Within r²SCAN, an O atom (bonded to 3 In and 1 Ga; 3.83 Å from the defect) at an O vacancy (charge +2; the missing O was bonded to 3 In and 1 Ga; nearest metals Ga at 2.2 Å, In at 2.2 Å, In at 2.3 Å, In at 2.6 Å and Ga at 3.4 Å) in InGaZnO4 with an amorphous structure (remark: such values missed their lab check; a learned potential made the glass) is found to have a quadrupole coupling C_Q of ¹⁷O of 2.66 MHz and a field-gradient asymmetry η of 0.58.